formula, case, theory, remark, average Br–Hf ICOHP of added Br bonded to 1 Hf [eV], "avg. Br-Hf bond order from ICOBI, added Br on 1 Hf"
originally adsorbate-free amorphous HfO2 following an uptake of 5.0 HBr per nm², "periodic surface cell, 1.20 nm² in area", r2SCAN+rVV10, "a rebuilt layer, which a real surface needn't reach; from a provisional projection; one patch of a glass that a learned potential made", -4.33, 0.81